Calculated properties

| crystal | symmetry | case | measured | functional | work function [eV] |
|---|---|---|---|---|---|
| rhombohedral Ni3Se2 | R32 | (01-12) surface, no spin | - | r²SCAN | 4.88 |
| orthorhombic Mn2BeB2(041) surface | Cmmm, no. 65 | - | - | r²SCAN | 4.94 |
| Zr4In5 | I4/mmm | (411) surface | - | r²SCAN | 4.08 |
| tetragonal Tm2MgGe2(201) surface | P4/mbm, no. 127 | - | - | r²SCAN | 3.81 |
| rhombohedral La2Mn2Co15(10-11) surface | R-3m, no. 166 | - | - | r²SCAN | 3.30 |
| Bi-II(001) surface | - | - | Bi (rhombohedral, R-3m): work function 4.34 eV | r²SCAN+rVV10 | 4.04 |
| tetragonal NiCu2Zn(111) surface | P4/mmm, no. 123 | spin polarization neglected | - | r²SCAN | 4.84 |
| triclinic Cu6Zn2Ge(122) surface | P-1, no. 2 | - | - | r²SCAN | 4.77 |
| orthorhombic Fe2Co3Al(131) surface | Cmmm, no. 65 | - | - | r²SCAN | 4.85 |
| monoclinic MnFeB(101) surface | C2/m, no. 12 | - | - | r²SCAN | 3.95 |
| monoclinic Ca3AgSn3(20-1) surface | C2/m, no. 12 | - | - | r²SCAN | 3.04 |
| orthorhombic AuSi(011) surface | Cmcm, no. 63 | - | - | r²SCAN | 4.76 |